Calculated properties

formula  case  theory  length of the newly formed Pt–F bond in the first product [Å]  MBO of the newly formed Pt–F bond in product 1  Hirshfeld atomic charge of platinum in product 1 [e]  r(H–C) for the bond formed in the second product [Å]  Mayer bond order (MBO) of the newly formed H–C bond in the second product
gas-phase protolysis Pt(CH3)(cod)F + HF → Pt(cod)F2 + CH4  cod: 1,5-cyclooctadiene  ωB97X-D3(BJ)  1.94  0.66  0.53  1.10  1.00